DFT results

We ran DFT-HSE06 on the neutral point defect Ga_{i} in ordered Ga0.75Al0.25Sb [P-4m2] (calculated in a cell of 32 atoms) and found that its calculated width of the largest electronic gap close to EF is 0.863 eV and its calculated energy separation between the highest filled and lowest empty states is 0.000 eV.